DFT results

Formula, Symmetry, Method, Result
Ac2I2Sn, "R-3m, rhombohedral", r2SCAN+rVV10, nearest neighbours (Ac–Sn) 3.33 Å; nearest neighbours (Ac–I) 3.44 Å
P2O5, Fdd2, r2SCAN, nearest neighbours (P–O) 1.45 Å
BiInS2, "P3m1, trigonal", r2SCAN+rVV10, nearest neighbours (Bi–S) 2.72 Å; nearest neighbours (In–S) 2.87 Å
PtV2S6, C2/m, r2SCAN+rVV10, nearest neighbours (V–S) 2.30 Å; nearest neighbours (Pt–S) 2.37 Å
Ni4P4Ta5, "I4/m, tetragonal", r2SCAN, nearest neighbours (Ni–P) 2.19 Å; nearest neighbours (Ta–P) 2.57 Å
AlNTi2, "R3m, rhombohedral", r2SCAN, nearest neighbours (Ti–N) 2.07 Å; nearest neighbours (Ti–Al) 2.82 Å
BGa3N4, "Cm, monoclinic", r2SCAN, nearest neighbours (B–N) 1.59 Å; nearest neighbours (Ga–N) 1.86 Å
In3O6V, "R-3, rhombohedral", r2SCAN+U, nearest neighbours (V–O) 2.02 Å; nearest neighbours (In–O) 2.13 Å
tetragonal LaO4V, "I41/amd, tetragonal", r2SCAN, nearest neighbours (V–O) 1.71 Å; nearest neighbours (La–O) 2.47 Å
Mg3Nb6O11, "P-3m1, trigonal", r2SCAN, nearest neighbours (Mg–O) 1.97 Å; nearest neighbours (Nb–O) 2.08 Å
Cr5Se8, "C2/m, monoclinic", r2SCAN, nearest neighbours (Cr–Se) 2.45 Å
FO6STc, "P21/c, monoclinic", r2SCAN+rVV10, nearest neighbours (S–O) 1.45 Å; nearest neighbours (S–F) 1.54 Å; nearest neighbours (Tc–O) 1.67 Å
C3Hf2Nb, "P-3m1, trigonal", r2SCAN, nearest neighbours (Nb–C) 2.26 Å; nearest neighbours (Hf–C) 2.30 Å
BFeSr, "P4/nmm, tetragonal", r2SCAN+rVV10, nearest neighbours (Fe–B) 1.99 Å; nearest neighbours (Sr–Fe) 3.13 Å
rock-salt MgS, -, r2SCAN, nearest neighbours (Mg–S) 2.60 Å
ordered Mg0.125Zn0.875Se, "F-43m, cubic", r2SCAN, nearest neighbours (Zn–Se) 2.45 Å; nearest neighbours (Mg–Se) 2.53 Å